Calculations on a Ga atom (neighbours O at 1.80, 1.84, 1.85 and 1.94 Å; nearest metal Ga at 2.96 Å; 2.4 Å from the defect) at interstitial H (charge +1; as a hydroxyl; nearest metals Ga at 2.3 Å, Ga at 2.4 Å, Ga at 2.4 Å, Ga at 2.5 Å and Ga at 2.9 Å) in amorphous Ga₂O₃ with LAK ΔSCF on r2SCAN geometries (remark: not checked against measurements; a learned potential made the glass; without the cell's charged background, about 0.2 eV higher per unit of positive charge) yield a Ga 2p core-level binding energy shift relative to the Ga average in the defect-free film of 0.00 eV.